1. F on an interstitial site of the Al-terminated θ-CuAl2(001) / N-terminated WC-type TaN(0001) coincidence interface, A = 1.08 nm² per solute, coincidence lattice of 3:15 surface meshes, azimuthal rotation 15°, TaN strained by 0.1% and -3.7%: RPBE (remark: the same calculation in r2SCAN missed its lab check; an idealized interface, with no sites tried inside the TaN; it's nearly two separate defects in one place; the fracture surfaces are metastable; the conductor would break within itself first) Rice-Wang change in work of separation per solute atom, solute on the CuAl2 fracture surface (negative if embrittling) -0.83 eV
2. ZnTe (#216), Ni incorporated on the Zn sublattice (Ni_Zn), net spin moment: 2 μB for charge 0, 1 μB for charge -1: DD-r²SCAN (remark: such barriers missed their lab check, and real ones can be far lower) Marcus electron-capture barrier, q = 0 1.72 eV, Marcus activation energy for hole capture by the defect in charge state -1 1.80 eV
3. amorphous In-Ga oxide (In:Ga = 1:5), Ga atom (neighbours O at 1.89, 1.93, 1.93 and 2.14 Å; H at 1.65 Å; nearest metal Ga at 2.89 Å; 1.65 Å from the defect) at an O vacancy holding one H (charge +1; as H on metal; the missing O was bonded to 1 In and 2 Ga; nearest metals Ga at 2.0 Å, In at 2.1 Å, Ga at 3.0 Å, Ga at 3.1 Å and Ga at 3.6 Å): r²SCAN ΔSCF (remark: not checked against measurements; a learned potential made the glass; without the cell's charged background, about 0.2 eV higher per unit of positive charge) Ga 2p binding energy relative to the average for gallium in the defect-free film 0.80 eV
4. Ge(100)-2×1 with the dangling bond of every dimer atom saturated by one H, etch step (*Ge)2(*GeH)Ge(OH) + H2O(g) → (*Ge)(*GeH)Ge(OH)2 + *GeH (H2O breaking the Ge-Ge back bond), in-plane cell area of 1.28 nm²: r²SCAN+rVV10 (remark: this method missed its lab check on barriers) barrier height ΔE‡ above the adsorbed pre-reaction complex 1.66 eV, transition-state energy minus the sum of the isolated reactant energies 1.15 eV, energy barrier for the reverse reaction 0.75 eV
5. Ni3Si (Pm-3m), Cu on Ni's site, rich limits set by the pure elements or spontaneous vacancies, ignoring other compounds: r2SCAN (remark: not checked against measurements) dissolution energy of Cu from bulk Cu (Ni-rich) 0.41 eV, dissolution energy of Cu from bulk Cu (Si-rich) -0.17 eV
6. Si-rich hydrogenated amorphous silicon nitride (a-SiN:H, 13 at.% H, Si52N56H16 supercell), one H2 molecule, at one cell's bottleneck, in a ring of 9 Si and 5 N atoms, centred 1.3 Å from the nearest atom of the undisturbed glass, closest contact H to H 1.91 Å: PBE0-D3(BJ) on r²SCAN+rVV10 geometries (remark: not checked against measurements; the glass is a bond-switching model) activation energy for permeation, from the gas phase to the top of the easiest path through the glass 1.02 eV, diffusion barrier (highest point on the lowest-barrier path through the glass, relative to the lowest-energy site) 1.19 eV
7. polar orthorhombic (Pca21) HfO2 with La on 6.25% of the cation sites and compensating vacancies on 1.56% of the O sites, with the dopants filling adjacent cation planes in turn, normal to the polar phase's b axis, stress-free, Hf30La2O63 cell, single domain, axis 1 the long one and 3 along the polarization as counted from fluorite: r2SCAN (remark: not checked against measurements) C11 334 GPa, C22 380 GPa, C33 379 GPa, C23 127 GPa, C13 94 GPa, C12 130 GPa
8. SiGe (F-43m) with V on 1.56% of the Si sites (3.7×10²⁰ cm⁻³), ordered alloy, periodic array of neutral dopants, at the undoped r2SCAN lattice, no spin-orbit coupling: r2SCAN (remark: the same calculation in HSE06 missed its lab check) hole Drude effective mass 0.377 m_0, bare plasma frequency ω_p 1.16 eV
9. the reaction SiCH3* → CH3* + Si* on Si-terminated Mo5Si3(110): RPBE//rev-vdW-DF2 (remark: not checked against measurements) reaction energy with each species adsorbed separately 0.70 eV
10. Si(110) slab with H atoms on the remaining surface sites, band of the scissor of PH2 bonded to Ge (one mode per cell) at the reacting site after the step PH3(g) → PH2* + H* (at two bonded surface atoms (bare Ge and bare Ge)), simulation cell of 1.3 nm²: PBEsol (remark: not checked against measurements; the product may have lower forms) IR intensity per cell with the field normal to the surface 0.0 km/mol
11. amorphous InGaZnO4 (cooled at 3 K/ps), In atom (bonded to 5 O; 3.80 Å from the defect) at interstitial H (charge -1; as H on metal; nearest metals In at 1.8 Å, Zn at 2.5 Å, Ga at 2.9 Å, In at 3.1 Å and Ga at 3.1 Å): r2SCAN (remark: such values missed their lab check, which had only other elements; a learned potential made the glass; usually not the lowest form at this charge; includes a lasting rearrangement of the glass) C_Q(¹¹⁵In) -223 MHz, quadrupolar asymmetry 0.76
12. CH3OH(a) → CH3O(a) + H(a) on Rh(111) precovered with 1.3 hexafluoroacetylacetonato ligands/nm², 1.57 nm² cell, hfac: hexafluoroacetylacetonate: r²SCAN+rVV10//rev-vdW-DF2 (remark: not checked against measurements; the slab's lower magnetic state isn't used) reaction energy with each species adsorbed separately 0.09 eV
13. the reaction H2* → 2 H* on Co/Si-terminated CoSi(100) precovered with 8.5 Cl per nm², 1.17 nm² cell: harmonic transition-state theory on optB88-vdW//rev-vdW-DF2 (remark: the same calculation in rev-vdW-DF2 missed its lab check on clean surfaces' barriers; the surface itself rearranges; any barrier to entering the layer is left out) base-10 logarithm of the reaction probability per incident gas molecule at 300 °C, if not blocked by the layer -4.7
14. monoclinic HfO2, pair made of C incorporated on the O sublattice and Ba incorporated on the Hf sublattice (C_O–Ba_Hf), charge +1, spin 1/2, on the O site with 3 Hf at a mean 2.08 Å, about C1 symmetry, nucleus: Ba with 8 O at 2.37 to 3.33 Å, part of the defect, 3.08 Å from the atom with the most spin: PBEsol on HSE06 geometries (remark: this charge is never the stable one) quadrupole coupling constant eQV_zz/h of ¹³⁷Ba 172 MHz, Voronoi spin population of the atom 0.011 electrons
15. gaseous InHF2, name: difluorohydridoindium: binary-encounter-Bethe (BEB) theory on G0W0 levels//ωB97X-D3(BJ) (remark: not checked against measurements) total ionization cross section at an incident electron energy of 15 eV 0.269 Å², total ionization cross section at an incident electron energy of 20 eV 1.46 Å², total ionization cross section at an incident electron energy of 30 eV 3.36 Å², total ionization cross section at an incident electron energy of 50 eV 5.56 Å², total ionization cross section at an incident electron energy of 70 eV 6.45 Å², total ionization cross section at an incident electron energy of 100 eV 6.83 Å²
16. a-InGaZnO (In:Ga:Zn = 1:3:2), O atom (bonded to 1 In, 1 Ga and 2 Zn; 3.07 Å from the defect) at an O vacancy holding one H (charge +1; as H on metal; the missing O was bonded to 2 In and 1 Ga; nearest metals In at 1.9 Å, In at 2.1 Å, Ga at 2.8 Å, Zn at 3.3 Å and Ga at 3.4 Å): LAK on r²SCAN geometries (remark: such values missed their lab check; a learned potential made the glass; the sign means little, as η is near 1) C_Q(¹⁷O) -2.95 MHz